DFT results

At the LDA level, NbFeIr2 in P4/mmm shows a calculated VBM–CBM gap of 0.00 eV.

According to SCC-DFTB+LJ (tight binding), C34H26 in P-1 (at 1 GPa) has a calculated VBM–CBM gap of 2.18 eV.

When Sb2Te3 (R-3m) is measured, the band gap is 0.3 eV (300 K). According to r²SCAN+D3(BJ), rhombohedral Sb2Te3 has a calculated VBM–CBM gap of 0.29 eV.

According to HSE06, TiPdSi in P-62m has a calculated VBM–CBM gap of 0.00 eV.

According to B3LYP, C4O2Te4 in P2_1/c has a calculated VBM–CBM gap of 2.74 eV.

At the GW (G0W0@r²SCAN) level, FeGaI6 in Cm (at 0.5 GPa) shows a calculated VBM–CBM gap of 2.88 eV.

According to r²SCAN, Ti2Si2MoC5 in P3m1 (P3m1 order with 25% unlike pairs) has a calculated VBM–CBM gap of 0.00 eV.

According to HSE06, Co5CuTi6 in Cmmm (in the Co5CuAl6 lattice) has a calculated VBM–CBM gap of 0.00 eV.

At the HSEsol level, Ti4InN2S in P-6m2 (-2.4% (11-20) biaxial strain) shows a calculated VBM–CBM gap of 0.00 eV.

At the MN12-SX level, Cr2Ru in Fd-3m (at 4.5 GPa) shows a calculated VBM–CBM gap of 0.00 eV.

At the rev-vdW-DF2 level, PAt3 in R-3 (+0.75% (0001) biaxial strain) shows a calculated VBM–CBM gap of 1.32 eV.

According to LDA, Hg3SnSe2Te2 in P4mm has a calculated VBM–CBM gap of 0.00 eV.

According to r²SCAN, Ba2SnSeS6 in Pmn21 has a calculated VBM–CBM gap of 1.05 eV.

At the M06-2X level, ZrSeTe in I2_12_12_1 (uniaxial strain ∥ [010]: -0.5%) shows a calculated VBM–CBM gap of 3.75 eV.

According to vdW-DF3-opt1, ordered Bi2Te2Se0.5S0.5 in P2/m (uniaxial strain ∥ [010]: -2.25%) has a calculated VBM–CBM gap of 0.35 eV.

Experimentally, BiO2 (C2/c) has an optical gap of 2.0 eV (monoclinic, powder, UV-Vis diffuse reflectance). At the AM05 level, BiO2 in C2/c shows a calculated VBM–CBM gap of 1.12 eV.

According to evGW0@r²SCAN, C6H16O14 in P-1 (at 1 GPa) has a calculated VBM–CBM gap of 8.26 eV.

According to HSE06, Li5NBr2 in Immm (+3% (001) biaxial strain) has a calculated VBM–CBM gap of 3.15 eV.

At the HSE06 level, Ca2Sn4BiSb3 in Pm (at 8 GPa) shows a calculated VBM–CBM gap of 0.00 eV.

According to HSE06, RbTaCl6 in C2/m has a calculated VBM–CBM gap of 3.88 eV.

At the GGA-PBEsol level, CdInAsTe in R3m shows a calculated VBM–CBM gap of 0.00 eV.

According to HSE06, Tl2GeClBr3 in Immm has a calculated VBM–CBM gap of 1.58 eV.

At the HSE06 level, AlBiO3 in C2/m shows a calculated VBM–CBM gap of 3.73 eV.

At the r²SCAN level, Co3PtNi2 in I41/amd (+1.2% biaxial strain in the (001) plane) shows a calculated VBM–CBM gap of 0.00 eV.

According to HSE06, Fe7Al in I4/mmm (+3.6% (001) biaxial strain, out-of-plane dimension fixed) has a calculated VBM–CBM gap of 0.00 eV.

According to GGA-PBEsol, Ti2Ta2Nb2C3 in C2/m (+0.75% uniaxial strain along [100]) has a calculated VBM–CBM gap of 0.00 eV.

At the HSE06 level, BaMnAs2O8 in C2/m shows a calculated VBM–CBM gap of 3.11 eV.

According to HSE06, SrLiSeF in P4/nmm has a calculated VBM–CBM gap of 4.13 eV.

At the GGA-PBEsol level, Y2PdCu3Ga4 in P-4m2 shows a calculated VBM–CBM gap of 0.00 eV.

At the LAK level, Au2CuSn in Fm-3m (at 6 GPa) shows a calculated VBM–CBM gap of 0.00 eV.

At the HSE06 level, Ag3AuCd2O8 in P-1 (-1.2% biaxial strain in the (010) plane) shows a calculated VBM–CBM gap of 2.10 eV.

According to GGA-PBEsol, ordered Cs0.5Na0.5O4Br0.5Cl0.5 in R3m has a calculated VBM–CBM gap of 3.14 eV.